First-principles data

Formula & Space group & System & Method & Remark & top zone-centre optical mode [cm-1] \\
\hline
LaAg & Pm-3m, no. 221 & constrained to the LaIn lattice & MACE-MPA-0 (machine-learned potential) & without LO-TO splitting & 72 \\